{"formula": "reaction TaCl* → Ta* + Cl* on Si-terminated TaSi2(10-12) precovered with 15.7 Si per nm²", "case": "in-plane cell area 1.53 nm²", "xc": "harmonic transition-state theory on optB88-vdW//rev-vdW-DF2", "remark": "the same calculation in rev-vdW-DF2 missed its lab check on clean surfaces' barriers; an adsorbed state may be short-lived; the layer has a lower arrangement that the search missed; the surface itself rearranges; the layer rearranges into a higher form than its reference, and a lower one may exist; the layer is metastable; only an estimate, as no saddle converged", "log10 of the rate constant of the forward reaction in s⁻¹ at 200 °C": -0.5, "log10 of the rate constant of the forward reaction in s⁻¹ at 300 °C": 1.7, "log10 of the rate constant of the forward reaction in s⁻¹ at 400 °C": 3.3}
{"formula": "the reactant complex of the gas-phase protolysis Ir(acac)(cod) + HCOOH → Ir(HCOO)(cod) + Hacac", "case": "singlet; Hacac: acetylacetone (enol), acac: acetylacetonate, cod: 1,5-cyclooctadiene", "xc": "ωB97X-D3(BJ)", "entropy relative to the separated reactants at 298 K and 1 bar [J/(mol K)]": -158.6, "Hirshfeld group charge Q of the atoms originating from the first reactant [e]": 0.10}
{"formula": "bare AlN(10-10)", "case": "Cl atom (bonded to Al of the surface) of reacted Cl2 (split into Cl (on Al) and Cl (on N)), coverage 1.08 per nm²", "xc": "HSE06 ΔSCF on r2SCAN+rVV10 geometries", "remark": "not checked against measurements; other products may be lower", "Cl 2p3/2 core-level shift (CLS) from Cl bonded to Cl in the free Cl2 molecule [eV]": -4.46}
{"formula": "the reaction 2 Ni(iPr-amd)2(g) + 7 AlI3(g) + 13/2 H2(g) → Ni2Al3(s) + 4 Al(iPr-amd)I2(g) + 13 HI(g)", "case": "iPr-amd: N,N'-diisopropylacetamidinate", "xc": "r2SCAN+rVV10//rev-vdW-DF2", "remark": "this method missed its lab check, putting depositions too far uphill", "reaction energy (electronic) [eV]": -1.05, "reaction free energy at 200 °C with each gas at 1 bar [eV]": -2.20, "reaction free energy at 300 °C with each gas at 1 bar [eV]": -2.40, "reaction free energy at 400 °C with each gas at 1 bar [eV]": -2.60}